First-principles data

Calculations on LiNbO3 (space group C2/m) with PBE (remark: doubtful: it includes the strain energy of another functional's geometry) yield an energy relative to the R-3c structure of 6.55 meV/atom.